antifluorite magnesium germanide (space group No. 225) | r2SCAN | directionally averaged linear thermal expansion coefficient αL at 1000 K 16.0 ×10⁻⁶ K⁻¹